DFT results

crystal & symmetry & system & functional & result \\
\hline
Pb3 Sr2 & P4/mbm & (100) face, 8.4 Å film & PBE & mean nearest-neighbour distance 3.276 Å; geometric slab thickness excluding atomic radii 6.775 Å; minimum nearest-neighbour distance 3.106 Å \\
NiSb2 & Pnnm & (010) surface, 15.9 Å film & PBE & mean nearest-neighbour distance 2.531 Å; geometric slab thickness excluding atomic radii 14.53 Å; minimum nearest-neighbour distance 2.487 Å \\
Ir1 Ru1 & P4/mmm & (110) face, 9.5 Å film & PBEsol & mean nearest-neighbour distance 2.620 Å; geometric slab thickness excluding atomic radii 7.451 Å; minimum nearest-neighbour distance 2.598 Å \\
niobium phosphide & I41md & (110) face, 12.9 Å film & PBEsol & mean nearest-neighbour distance 2.476 Å; geometric slab thickness excluding atomic radii 11.81 Å; minimum nearest-neighbour distance 2.377 Å \\
Ag1 Li2 Pb1 & - & (110)-oriented film, about 9 Å thick, with Na for the outermost Pb & PBEsol & mean nearest-neighbour distance 2.742 Å; z_max − z_min of the atomic positions 9.434 Å; shortest interatomic distance between a substituted site and the remainder of the film 3.043 Å \\
N3 Nb1 Ti2 & I4/mmm & (001) face, 6.4 Å film & PBEsol & mean nearest-neighbour distance 2.075 Å; geometric slab thickness excluding atomic radii 4.471 Å; minimum nearest-neighbour distance 2.004 Å \\
tetragonal scheelite bismuth vanadate & - & (001) face, 8.7 Å film & r2SCAN & mean nearest-neighbour distance 1.830 Å; geometric slab thickness excluding atomic radii 7.503 Å \\
Fe3 Ni2 & Fmmm & (010) face, 5.7 Å film & PBE & mean nearest-neighbour distance 2.434 Å; geometric slab thickness excluding atomic radii 3.857 Å; minimum nearest-neighbour distance 2.397 Å \\
Fe2 Ni3 & Immm & (001) face, 6.3 Å film & PBE & mean nearest-neighbour distance 2.443 Å; geometric slab thickness excluding atomic radii 4.891 Å; minimum nearest-neighbour distance 2.443 Å \\
Nb1 S2 Se2 Sn1 & Pm & isolated sheet, 2 layers & PBE+D3(BJ) & mean nearest-neighbour distance 2.527 Å; z_max − z_min of the atomic positions 8.851 Å; average spacing between adjacent layers 5.829 Å \\
Al1 B1 N2 & - & (11-20)-oriented film, about 7 Å thick ({110} on the underlying cubic axes), with Sb for the outermost Al & PBEsol & mean nearest-neighbour distance 1.619 Å; z_max − z_min of the atomic positions 6.739 Å; shortest interatomic distance between a substituted site and the remainder of the film 2.046 Å \\
VSnS2Se2 & Pm & sheet, 1 layer & PBE+D3(BJ) & mean nearest-neighbour distance 2.448 Å; z_max − z_min of the atomic positions 3.051 Å; unit cell dimension a 3.469 Å; length of lattice vector b 6.421 Å \\
C2 Ge1 Si2 Sn1 & P3m1 & (11-20) face, 3.5 Å film & PBEsol & mean nearest-neighbour distance 1.922 Å; geometric slab thickness excluding atomic radii 3.139 Å; minimum nearest-neighbour distance 1.770 Å \\
B19 TiPt & Pmma & (100) surface, 6.9 Å film & PBE & mean nearest-neighbour distance 2.691 Å; geometric slab thickness excluding atomic radii 4.703 Å; minimum nearest-neighbour distance 2.653 Å \\
In1 N2 Y1 & P4/mmm & (110) face, 4.8 Å film & PBE & mean nearest-neighbour distance 2.291 Å; geometric slab thickness excluding atomic radii 2.453 Å; minimum nearest-neighbour distance 2.276 Å \\
Co1 Cu1 Sb2 Ti2 & R3m & (11-20) face, 8.4 Å film & PBEsol & mean nearest-neighbour distance 2.464 Å; geometric slab thickness excluding atomic radii 6.691 Å; minimum nearest-neighbour distance 2.291 Å \\